Calculated properties

* TiN, in the unit cell of InN: revPBE (remark: without LO-TO splitting) top zone-centre optical mode 124 cm⁻¹